Simulation summary

When Fe on Ga's site next to interstitial N in wurtzite GaN [P63mc] (charge +1, spin 5/2, about C1 symmetry, nucleus: Ga with 4 N at 1.93 to 1.96 Å, 3.17 Å from the atom with the most spin) is calculated with hybrid DFT (HSE06) (remark: a state with opposed spins is lower; not HSE06's ground state; the isotropic part lacks core polarization), the smallest-magnitude principal value of the ⁶⁹Ga hyperfine tensor is 4.96 MHz, the intermediate-magnitude principal value of the ⁶⁹Ga hyperfine tensor is 5.54 MHz and the principal value of A(⁶⁹Ga) with the greatest magnitude is 8.13 MHz.